First-principles data

crystal, case, theory, remark, electronic energy of the intermediate relative to the separated reactants (with the bond whole and a new group other than water on the metal) [kJ/mol], electronic energy of the second transition state relative to the separated reactants (Y-O breaks) [kJ/mol], electronic energy of the product complex relative to the separated reactants [kJ/mol]
breaking of the Y-O bond by aqueous F⁻ in yttrium silicate modeled as the cluster Y(OH)2(H2O)-OSi(OH)3, "extra explicit waters: 3, etchant: 1 M, path: new group binds to the metal first", ωB97M-V/SMD//B3LYP-D4, "this method missed its lab check; includes the metal's uptake of water; the metal may hold too few waters; forms with a further bridge, which can be much lower, were left out", -140.6, -108.0, -116.4